[DFT-PBE] YAgGe [P63mc, no. 186]: formation energy = -0.6 eV/atom
[r2SCAN+U] MnMoCl4 [P422]: ρ = 2.93 g/cm^3, ΔE vs. competing phases = 135 meV/atom
[DFT-r2SCAN] Cs2CuFeCl6 [I4/mmm, no. 139]: volume = 26 Å3/atom
[DFT-PBE] RhGeS [P21/c, no. 14]: calculated energy band gap = 0.4 eV
[HSEsol] Cs2TlYI6 [Fm-3m, no. 225]: calculated minimum direct energy gap = 3.73 eV, calculated Eg (with SOC) = 3.40 eV, ρ = 4.42 g/cm^3, ΔE vs. competing phases = 37 meV/atom
[r2SCAN+rVV10] Cs2SrCaBi2 [P-4m2, no. 115]: magnetic moment = 0.0 Bohr magnetons per atom
[DFT-r2SCAN] Tl6UO12 [R-3]: ΔE vs. competing phases = 1 meV/atom
[r2SCAN+U] Li2FeF6 [P42/mnm]: calculated minimum direct energy gap = 0.88 eV
[PET-OMat, by heating in classical dynamics] LaCeAl2O6 [R32], temperature: 1600: lowest temperature at which the thermally averaged structure changes symmetry on heating in MD with a foundation-model potential = 150 K
[r2SCAN+rVV10] Rb2GeI2Cl4 [I4/mmm, no. 139]: ρ = 3.77 g/cm^3, atomization energy per atom = 2.94 eV/atom
[r2SCAN+rVV10] Cs2MgGeF6 [Fm-3m, no. 225]: formation energy = -3.0 eV/atom
[DFT-HSE06] LiCu2F6 [P42/mnm]: calculated minimum direct energy gap = 1.40 eV
[DFT-PBEsol] Li5Sn [Immm, no. 71]: volume = 17 Å3/atom
[r2SCAN+rVV10] Cs2SnOSe2 [C2/m, no. 12]: calculated energy band gap = 2.3 eV
[DFT-HSE06] Ag5Au3Hg4P8 [P2/m, no. 10]: calculated minimum direct energy gap = 0.33 eV
[DFT-PBE] GdTi2B6 [Pmma, no. 51]: compression modulus = 206 GPa